monoclinic HfO2 in P21/c, Pb on Hf's site, net spin 1 μB at charge -1 and 0 μB at charge -2; HISS (remark: one charge is never the lowest (negative U)); generalized coordinate change ΔQ, charge states -1/-2 1.78 amu^½ Å; maximum atomic displacement between charge states -1 and -2 0.15 Å